Computed values

crystal & symmetry & system & theory & remark & result \\
\hline
germanium diselenide & I$\bar{4}$2d, No. 122 & (110)-oriented surface, 8.5 Å film & PBE & - & ionization potential 6.11 eV \\
Si$_2$CGe & P3m1, No. 156 & (11$\bar{2}$0)-oriented surface, 6.8 Å film & PBE & - & electron affinity 4.32 eV \\
ReSSe & P$\bar{3}$m1, No. 164 & two-dimensional crystal, 1 layer & r²SCAN+rVV10 & - & density of states within about 0.2 eV of the Fermi level 0.562 states/eV per atom \\
ZrHf$_2$S$_6$ & - & two-dimensional crystal & HSE06@PBE & - & theoretical band gap 2.24 eV \\
α-potassium bifluoride & I4/mcm, No. 140 & Cl-for-F substitution, 1 in 16 & mBJ & - & theoretical widest gap near the Fermi level 10.41 eV; theoretical gap between filled and empty levels 10.41 eV \\
tetradymite-type Sb$_2$SeTe$_2$ & - & two-dimensional crystal, 1 layer & LDA & - & electron affinity 4.51 eV \\
NbMo & Cmmm & (100) surface, 12.9 Å film & LDA & - & work function 4.11 eV \\
Hg2Zn3S2Se3 & Cm & Al substituting for Hg (next to 3 S and 1 Se), 1 in 6 & PBEsol & - & lattice constant a 6.995 Å; lattice constant b 4.039 Å; lattice constant c 16.75 Å; mean distance from the doped site to its 4 nearest neighbours 2.319 Å; change in volume per atom -0.646 % \\
CdSiNSb & P3m1, No. 156 & (11$\bar{2}$0)-oriented surface, 7.8 Å film & PBEsol & doubtful: it includes the strain energy of another functional's geometry & surface energy 0.40 J/m2 \\
NbTaMgO$_6$ & P$\bar{4}$2$_1$m, No. 113 & - & PBEsol & - & electron effective mass 1.94 m_e \\
MnCuSb & I$\bar{4}$m2, No. 119 & - & PBEsol & - & lattice constant a 4.240 Å; lattice constant c 5.934 Å \\
Ga$_5$As$_2$Sb$_3$ & - & slab model of the (100) surface, about 8 Å thick ({110} on the underlying cubic axes), with N for the outermost As & PBEsol & - & theoretical smallest direct gap 0.758 eV \\